- amorphous InGaZnO4 of low density (5.24 g/cm³), Ga atom (bonded to 4 O; 2.06 Å from the defect) at an O vacancy holding one H (charge +1; as H on metal; the missing O was bonded to 2 Ga and 1 Zn; nearest metals Ga at 1.8 Å, Ga at 2.1 Å, Zn at 2.7 Å, In at 3.6 Å and In at 3.9 Å): r²SCAN (remark: such values missed their lab check; a learned potential made the glass) quadrupole interaction constant C_Q of the ⁷¹Ga nucleus 48.2 MHz, EFG asymmetry parameter η 0.07